Q: What does r2SCAN+rVV10 give for Mn3Hg13S4 [C2/m, no. 12]?
A: The magnetization M is 0.00 μ_B/atom.

Task: estimate the DFT (r2SCAN) result for Ni2NbIn [Fm-3m, no. 225].
Answer: magnetization M 0.00 μ_B/atom

Q: What does DFT (r2SCAN) give for BaPt4Ga [Cmmm, no. 65]?
A: The magnetization M is 0.00 μ_B/atom.

Q: What does DFT (r2SCAN) give for Mn2NbSn [P4_2/mmc, no. 131]?
A: The magnetization M is 0.00 μ_B/atom.